First-principles data

* Sc4PAsBi2 (P2/m): MACE-MPA-0 (machine-learned potential) (remark: without LO-TO splitting) highest Γ-point phonon frequency 305 cm^-1
* orthorhombic MoCrAs2 (Pmc2_1, orthorhombic), under an applied pressure of 8 GPa: PBEsol+DMFT largest paramagnetic-state d-shell local moment at long times 0.731 μB, largest unscreened (instantaneous) d-shell local moment 2.109 μB, quasiparticle mass renormalization 1.491
* monoclinic ZrPtSe3Te (Pm, monoclinic), -0.75% strain applied along the [001] axis: r2SCAN+rVV10 unit cell dimension a 6.179 Å, unit cell dimension b 3.799 Å, cell parameter along the c axis 6.224 Å, ρ_calc 7.399 g cm⁻³, mean nearest-neighbour distance 2.586 Å, minimum distance from Pt to its nearest neighbors 2.532 Å
* monoclinic TiCr2Te2Se2 (Cm, monoclinic), -1.5% strain applied along the [100] axis: PET-OMat-S (machine-learned potential) volume per atom 22.2 Å³ per atom